DFT results

1. TiCu2O4 [Fd-3m, #227]: optB88-vdW (remark: doubtful: the run may have ended in a false, metastable or unconverged electronic or spin state) density of states N(E) averaged over approximately E_F ± 0.4 eV 0.995 states/eV per atom, largest on-site spin moment 0.001 μ_B
2. 2H-strontium nickelate, +1.6% biaxial strain in the (11-20) plane: r2SCAN+SOC (remark: doubtful) direction-averaged hole mass m_h (harmonic mean) 3.868 m₀
3. manganese aluminum [Pm-3m, #221], -1.5% uniaxial strain along [111]: LDA net magnetic moment μ 0.88 μB/atom
4. CeCoNiAs2 [P4/nmm], -3.6% uniaxial strain along [110]: r²SCAN average volume per atom 15.8 Å³ per atom
5. Ni3Pt3FeMn [C2/m, #12]: LDA (remark: doubtful: it includes the strain energy of another functional's geometry) heat of formation -0.12 eV atom⁻¹
6. WIrCoCu [F-43m]: PBEsol+DMFT long-time d-shell moment in the paramagnet (maximum over sites) 0.670 μ_B, maximum short-time (τ = 0) d-shell moment 1.544 μ_B, m*/m_band 1.793
7. Cd2HgZnSeTe3 [Pmm2]: TASK direction-averaged hole mass m_h (harmonic mean) 0.247 m₀
8. Ta2BaKO6 [Fm-3m, #225]: MACE-MPA-0 (machine-learned potential) lowest optical phonon frequency at Γ (imaginary shown as negative) 112.4 1/cm
9. beta-GaS [P63/mmc], at 2 GPa: HSE06+D3 calculated lowest direct bandgap 2.734 eV; vs observed: GaS (P63/mmc) at ambient pressure: smallest direct gap = 2.8 eV (298 K, approximate one-photon absorption edge)
10. ZnCdS2 [P4/mmm, #123], on the lattice of CdZnSe2: LDA density of states N(E) averaged over approximately E_F ± 0.2 eV 0.261 states/eV per atom, average Fermi velocity 3.243 10⁵ m/s
11. Cd3PbSe2S2 [P1, #1], Cm order with 54% unlike pairs: SevenNet-l3i5 (machine-learned potential) average volume per atom 30.1 Å³ per atom
12. MoTiSiC3 [P3m1, #156]: r²SCAN density of states N(E) averaged over approximately E_F ± 0.4 eV 0.208 states/eV per atom